reaction Ni(Me-amd)2(g) + 2 HCHO(g) → Ni(s) + 2 C2H2(g) + 4 HCN(g) + 2 CO(g) + 7 H2(g), Me-amd: N,N'-dimethylacetamidinate | ωB97M(2) with measured sublimation enthalpies (remark: the same calculation in ωB97M-V missed its lab check) | change in enthalpy on reaction, ΔH, at 298 K: 9.69 eV
alpha-quartz GeO$_2$ (P3$_1$21), aluminum–nitrogen defect pair (Al$_{Ge}$–N$_{O}$), global-minimum configuration found for each charge state | DD-r²SCAN (remark: its two charges lie on unlike sites or axes; not checked against measurements) | transition level ε(+/0) measured from the VBM: 3.05 eV
complex of a Si vacancy and added H near the a-SiO$_2$/a-InGaZnO$_4$ heterointerface, at a depth of 1.8 Å in amorphous SiO$_2$ from interface 1 | r²SCAN (remark: one site in one model; includes a wider rearrangement of the stack; an unsure charge correction; the passivant doesn't stay bonded at the defect; the defect moves or rebonds away from this site; not checked against measurements) | binding energy with respect to atomic H (positive = exothermic binding) at E$_F$ = E$_C$ of amorphous InGaZnO$_4$: 4.72 eV
ZnTe (F$\bar{4}$3m), (111) face, 21.2 Å slab model cleaved between layers separated by 2.65 Å to expose zinc and tellurium on opposite faces, atomic positions optimized in the 1×1 cell | r²SCAN (remark: may depend on the slab's thickness) | E$_{vac}$ − E$_F$ (on the side cut with Zn outermost): 3.17 eV | E$_{vac}$ − E$_F$ (on the side cut with Te outermost): 6.43 eV
the aqueous equilibrium [MoOF(OH)3(H2O)]⁻ + HF ⇌ [MoOF2(OH)2]⁻ + 2 H2O | ωB97M-V/C-PCM//B3LYP-D4 with no outer waters (remark: not checked against measurements, and ωB97M-V/SMD's mean absolute error on binding constants is 9.3 log units) | log K at 25 °C: 10.0
amorphous gallium-zinc oxide (5:1 Ga:Zn), O atom (bonded to 3 Ga at 1.80 to 2.01 Å) (the lower in coupling of 2 such), non-defective cell, melt-quench realization 6 | LAK on r²SCAN geometries (remark: such values missed their lab check; a learned potential made the glass) | oxygen-17 quadrupolar coupling C_Q: 4.04 MHz
GaAs (F-43m), Fe on Ga's site at the As core of the perfect 60° dislocation, Burgers vector 1/2⟨110⟩, line along ⟨110⟩, glide plane (111), core structure: glide set, with a 5/7 ring and a single period, one defect per 16.0 Å of line | r²SCAN (remark: not checked against measurements; includes the potential of a charged line, which depends on the cell) | ε(+1/0) − E$_{VBM}$,bulk at the core: 0.42 eV | ε(0/-1) − E$_{VBM}$,bulk at the core: 0.48 eV
monoclinic HfO$_2$($\bar{1}$11) fluorinated to 18.3 F atoms/nm², C atom (bonded to O and Co; C-O 1.14 Å, C-Co 1.73 Å) of intact adsorbed CoCp(CO)2, adsorption density 0.76 nm⁻² | HSE06 ΔSCF on r²SCAN+rVV10 geometries (remark: not checked against measurements; the surface is metastable, as it has a lower form; a bond of the surface opens) | core-level C 1s binding-energy shift (relative to C bonded to O and Co in gaseous CoCp(CO)2): 0.40 eV
ZnO, arsenic substitutional on oxygen (As$_{O}$), net magnetization 2 μB (q = +1), 1 μB (q = 0) | HISS (remark: such values missed their lab check) | photoluminescence linewidth at 0 K for recombination of a valence-band hole with the defect in charge state 0: 0.38 eV
Mg on Hf's site near the interface of monoclinic HfO2(001) on amorphous SiO2, distance from interface 2 into m-HfO$_2$: 1.2 Å, site bonded to 7 oxygen atoms | HSE06 (remark: one site in one model; this method missed its lab check) | defect level (-1/-2) measured from the valence band edge of monoclinic HfO$_2$: 1.76 eV | E$_C$(m-HfO$_2$) − E(-1/-2): 3.92 eV | thermodynamic transition level ε(-1/-2) relative to the valence band maximum of amorphous SiO$_2$: 2.37 eV | thermodynamic transition level (-1/-2), energy below the conduction band minimum of amorphous SiO$_2$: 5.10 eV
aqueous conversion of [Cu(C4H2O4)(H2O)2]⁻ (T-shaped, singlet, ligand bound by 1 carboxyl O) to [Cu(C4H2O4)(H2O)]⁻ (T-shaped, singlet, ligand bound by 2 carboxyl O), balanced by liquid water; ligand, in any protonation state: maleate | LC-ωPBE-D3(BJ)/SMD//B3LYP-D4 with no outer waters (remark: not checked against measurements) | standard Gibbs energy change at 25 °C: -9.9 kJ/mol
orthorhombic ZrPbO$_3$, vanadium substitutional on lead, 4h site, CN = 8 (O), d$_{avg}$ = 2.73 Å | r²SCAN with HSE06 band edges (remark: less sure for a partly filled d or f shell; the host's gap is unsure; this method missed its lab check) | transition level ε(0/2−) measured from the VBM: 3.52 eV | transition level ε(0/2−) measured down from the CBM: 0.33 eV
thermal ALD Rh on Rh(100), pulse sequence Rh(C5H5)(CO)2 → N$_2$H$_4$, doses: 10 Pa for 2 s then 100 Pa for 10 s, with 5 s purges | a mean-field microkinetic model on optB88-vdW//rev-vdW-DF2 (worse than guessing on published processes) (remark: this model missed its lab check; the precursor already loosens a ligand as it lands; the model has no sink for the precursor's carbon, so any that stays limits growth; no growth of Rh, with solid C favoured; that may be false, as this functional puts deposition too far uphill) | net growth per cycle (GPC) of Rh at 100 °C: 0.059 atoms/nm²
H-terminated Si(110) (apart from the reaction site), loss peak (mostly the Si-H stretch of SiH bonded to three Si) in the infrared difference spectrum (after less before, reacting groups only, field normal to the surface, 20 cm-1 line width) of the step H2O(g) → OH* + H* (at two bonded surface atoms (bare Si and bare Si)), A$_{cell}$ = 1.3 nm² | r²SCAN+rVV10 (remark: not checked against measurements; the product may have lower forms) | IR band strength lost per cell, taken as that of one line with the same peak amplitude: 2.3 km/mol
Co (P6$_3$/mmc), unsupported (0001) film with a thickness of 1.19 nm, made, slab of 6 atomic layers, ordered N adlayer (9.6 atoms/nm²) on the top surface | r²SCAN on rescaled PBEsol geometries (remark: this method missed its lab check on elements' work functions) | work function Φ averaged over both faces: 5.58 eV
gas-phase dissociative ionization e⁻ + Y(vinyl)3 → Y(vinyl)2 + C2H3⁺ + 2 e⁻ | r²SCAN-D4//ωB97X-D3(BJ) (remark: not checked against measurements) | thermochemical onset at 0 K: 12.05 eV
beta-Si$_3$N$_4$, silicon–silicon defect pair (Si$_{N}$–Si$_{N}$), charge -1, spin 1/2, on the N site with 3 Si at a mean 1.73 Å and the N site with 3 Si at a mean 1.73 Å, about C1 symmetry, nucleus: Si with 3 N at 1.73 Å and 1 Si at 2.19 Å, 3.81 Å from the atom with the most spin | DD-PBE0 on HSE06 geometries (remark: this charge is never the stable one) | net unpaired spin inside the atomic Voronoi polyhedron: 0.013 electrons
4H-SiC (P63mc), B on C's site next to Mg on Si's site, on the hexagonal site of Si and the quasi-cubic site of C, net spin 1 μB at charge 0 and 0 μB at charge -1 | HSE06 (remark: one charge is never the lowest (negative U); such energies were too low in their lab check) | vertical emission energy for radiative capture of an electron by the defect in charge state 0: 2.13 eV | E$_{opt}$ (vertical), electron photoionization to the conduction band from charge -1: 2.77 eV | vertical emission energy for radiative hole capture at charge state -1: 0.37 eV | vertical photoionization energy for hole emission from charge state 0: 1.01 eV
[TiO(C$_9$H$_7$NO)(H$_2$O)$_4$]2+ (solvent: water), octahedral, singlet, ligand bound by 1 phenolic O, protonated at ring N; ligand, in any protonation state: 8-hydroxyquinolinate | B3LYP-D4/C-PCM with 12 explicit outer waters | mean bond length from Ti to the ligand's phenolic O: 1.889 angstrom | average Ti–O(oxo) bond length: 1.668 angstrom | mean Ti–O(H2O) bond length: 2.190 angstrom | count of donated hydrogen bonds to outer-sphere water: 8 | hydrogen-bond number N$_{HB}$ (donor: outer waters, acceptor: solute): 3
gaseous SiCl2(OEt), name: dichloro(ethoxo)silicon | G0W0@ωB97X-D3(BJ)//ωB97X-D3(BJ) (remark: not checked against measurements) | electron binding energy of occupied level 19, numbered downward from the highest with degenerate levels taken together: 24.8 eV | electron binding energy of occupied level 20, numbered downward from the highest with degenerate levels taken together: 25.2 eV | electron binding energy of occupied level 21, numbered downward from the highest with degenerate levels taken together: 25.8 eV | electron binding energy of occupied level 22, numbered downward from the highest with degenerate levels taken together: 31.8 eV
reaction AlH3(N(CH3)3)* → AlH3* + N(CH3)3* on Al-terminated RuAl(100) precovered with 2.5 (EtCp) per nm², lateral cell area: 1.61 nm² | r²SCAN+rVV10//rev-vdW-DF2 (remark: the same calculation in rev-vdW-DF2 missed its lab check on clean surfaces' barriers; the barrier may be too high, as the path starts above the reactants' lowest state; the layer rearranges into a higher form than its reference, and a lower one may exist; the search may have missed a lower arrangement of the layer; only an estimate, as no saddle converged; the clean surface's cell may differ in width) | E$_{TS}$(covered) − E$_{TS}$(clean), both relative to the gas phase: 0.26 eV
zincblende SiGe (F$\bar{4}$3m), tantalum substitutional on silicon (Ta$_{Si}$), an ordered alloy, charge 0, spin 1/2, about D2d symmetry, nucleus: Si with 4 Ge at 2.39 to 2.40 Å, 7.87 Å from the atom with the most spin, mean of 8 alike | r²SCAN on HSE06 geometries (remark: the isotropic part lacks core polarization) | ²⁹Si Fermi contact term: -2.26 MHz | ²⁹Si anisotropic hyperfine parameter b (with A∥ = a + 2b): 0.11 MHz
non-crystalline In–Ga–Zn oxide with [In]:[Ga]:[Zn] = 1:1:2, O atom (bonded to 1 Ga and 3 Zn; 3.06 Å from the defect) at interstitial H (charge -1; as a hydroxyl; nearest metals Zn at 2.4 Å, Zn at 2.4 Å, Zn at 2.5 Å, Zn at 2.8 Å and In at 2.9 Å) | HSE06 on r²SCAN geometries (remark: such values missed their lab check; a learned potential made the glass; it may ionize in a larger cell; metals trap two of the electrons, and in HSE06 such forms are almost never as stable as charge +1; includes a lasting rearrangement of the glass) | oxygen-17 quadrupolar coupling C_Q: -1.36 MHz
aqueous Si–N bond cleavage in Si(NH$_2$)$_3$-NH$_2$ (Si3N4 cluster model) by H2O with the assistance of H$_3$PO$_4$, associative attack at 1 molar etchant, with 3 more water molecules included explicitly | LC-ωPBE-D3(BJ)/SMD//B3LYP-D4 (remark: this method missed its lab check; the change with temperature is unreliable; ωB97M-V's Si-N barriers are far below those from measured etch rates) | lg(k/s⁻¹) per bond from Eyring theory at 80 °C and c(etchant) = 1 mol/L: 7.1 | lg(k/s⁻¹) per bond from Eyring theory at 160 °C and c(etchant) = 1 mol/L: 8.4
the reaction MoBr4* → MoBr3* + Br* on Si-terminated tetragonal MoSi2(112) precovered with 16.9 Si per nm², 1.24 nm² cell | rev-vdW-DF2 (remark: this method missed its lab check on clean surfaces' barriers; the layer has a lower arrangement that the search missed; the saddle has no imaginary mode on a rigid slab; the surface itself rearranges; counts from the reactant's rearranged layer) | transition-state energy referenced to the vapor-phase reactant: -2.91 eV
bare amorphous Al2O3, etch step *OH + *OH → *O + H2O(g) (H2O forming from OH and a neighbouring OH; once the site has reacted with 2 HCl), at a site with one O that starts bonded to H at 0.97, Al at 1.85, Al at 1.88 and Al at 2.40 Å, whose 0.97 Å bond breaks, 1.11 nm² cell | transition-state theory on HSE06-D3(BJ)//r²SCAN+rVV10 (remark: not checked against measurements; one patch of a glass that a learned potential made; the initial surface may have a lower form; the products lie above the transition state) | common logarithm of the barrier-crossing rate coefficient in s⁻¹ at 25 °C: -11.3 | common logarithm of the barrier-crossing rate coefficient in s⁻¹ at 250 °C: -0.7 | common logarithm of the barrier-crossing rate coefficient in s⁻¹ at 600 °C: 4.9
a shorted capacitor of polar (Pca21) Hf0.5Zr0.5O2 (001) between RuAl(110) electrodes, 8 cation planes thick, ordered alloy, CsCl-type RuAl strained to fit the film, abrupt single-domain model, polarization counted from cubic fluorite, with 1/2 N added for each outermost cation at its top interface, polarized away from the top interface | r²SCAN+rVV10 (remark: not checked against measurements; includes any change in the interface's reconstruction) | ΔE(stoichiometric → N-rich interface), with N taken from N$_2$ at 0 K, uncorrected: -1.01 eV per N added
ZrHfO$_4$ (Pc), tantalum–yttrium defect pair (Ta$_{Hf}$–Y$_{Zr}$), ordered phase of the alloy, minimum-energy defect configuration at each q | DD-r²SCAN (remark: the supercell may bias an open shell's anisotropy; not checked against measurements) | formation energy shift per percent of tensile biaxial (001) strain, q = -1, at E$_F$ = E$_V$: -84 meV/% | rate of change of formation energy with axial tensile strain, stress applied along [100] only, charge -1, electron chemical potential at the valence band maximum: 13 meV/%
adsorbate-free hexagonal La$_2$O$_3$(0001), band of the rock of CH3 bonded to N (mixed with the skeletal bend at N bonded to two C and two La; the 4th highest in wavenumber of 4 such; one mode per cell) at the reacting site after the step SiMe3(NMe2) → SiMe3* + NMe2*, A$_{cell}$ = 1.2 nm² | rev-vdW-DF2 (remark: not checked against measurements; the product may have lower forms) | infrared intensity I$_⊥$ (per cell, field perpendicular to the surface plane): 1.7 km/mol
non-crystalline In–Ga–Zn oxide with [In]:[Ga]:[Zn] = 3:2:1, In atom (bonded to 6 O at 2.07 to 2.29 Å) (the higher in coupling of 2 such), non-defective cell, melt-quench realization 5 | r²SCAN with semicore states (remark: such values missed their lab check, which had only other elements; a learned potential made the glass) | ¹¹⁵In NMR quadrupolar coupling parameter C_Q: -237 MHz
the aqueous cleavage of the Ge-Si bond of GeH2(OH)-SiH3 (a cluster model of SiGe) by acid hydrolysis with H3O⁺, 3 further explicit waters, etchant at 1 mol/L, direct path with no adduct | PBE0-D3(BJ)/SMD//B3LYP-D4 (remark: this method missed its lab check; the change with temperature is unreliable; probably too high, as the hydronium must stay beside the bond; ωB97M-V's barriers for Ge and SiGe are far above those from measured etch rates) | lg(k/s⁻¹) per bond from Eyring theory at 80 °C and c(etchant) = 1 mol/L: -17.1 | lg(k/s⁻¹) per bond from Eyring theory at 160 °C and c(etchant) = 1 mol/L: -13.4
amorphous indium-gallium oxide (1:2 In:Ga), O atom (neighbours Ga at 1.80 Å (which has 4 O), In at 2.07 Å (4 O), Ga at 2.21 Å (4 O); 2.54 Å from the defect) at an O vacancy holding two H (charge 0; as two H on metals; the missing O was bonded to 2 In and 1 Ga; nearest metals Ga at 1.9 Å, Ga at 2.7 Å, In at 2.9 Å, Ga at 3.2 Å and In at 3.3 Å) | r²SCAN ΔSCF (remark: not checked against measurements; a learned potential made the glass) | oxygen 1s core-level binding energy minus its mean value in the film without defects: -0.96 eV